First-principles data

HfPdMnGa [F-43m, #216]; PBEsol+SOC; mean density of states in a window of roughly ±0.2 eV centred on E_F: 0.421 states/eV per atom